| Formula | Symmetry | Case | Functional | Remark | Result |
|---|---|---|---|---|---|
| BaCaAu2 | P4/mmm | - | PBEsol | - | minimum optical phonon frequency ω_min at the Γ point (imaginary modes negative) 58.44 cm^-1; phonon resistivity ρ_ph perpendicular to c at T = 300 K 21.75 μΩ-cm; c-axis ρ_e-ph at 300 K 22.34 μΩ-cm; electron-phonon coupling constant λ 0.421; electron mean free path at 300 K 6.594 nm |
| Ba2SrTl3S3Cl3 | Cm | - | rVV10 | - | m_e* 0.34 m0 |
| Sc3As2S | P-3m1 | - | PBEsol | - | minimum optical phonon frequency ω_min at the Γ point (imaginary modes negative) 123.7 cm^-1 |
| AgZnAlS₃ | Cm, no. 8 | - | PET-OMAD-S (machine-learned potential) | without LO-TO splitting | ω_max(Γ) 468 cm^-1 |
| AlBNP | Pmc2₁, no. 26 | +2% biaxial strain in the (001) plane | HSE12s | - | computed band gap 1.4 eV |
| MgCd2ZnS4 | P3m1 | - | PBEsol | - | minimum optical phonon frequency ω_min at the Γ point (imaginary modes negative) 34.89 cm^-1; mean clamped-ion dielectric constant 5.627; lattice thermal conductivity at 300 K, averaged over x, y and z 7.923 W/mK; lattice thermal conductivity perpendicular to the c axis at 300 K 8.918 W/mK; isotopically pure lattice thermal conductivity κ_pure at 300 K, averaged over x, y and z 8.168 W/mK; static refractive index n(0) averaged over directions 2.372 |
| Rb₂PdAuF₆ | Fm-3m, no. 225 | - | BLYP | doubtful: it includes the strain energy of another functional's geometry | ΔE_f -2.1 eV per atom |
| ordered K₂S₀.₅Se₀.₅ | P4/mmm, no. 123 | - | r2SCAN | - | V/N 36 Å³/atom |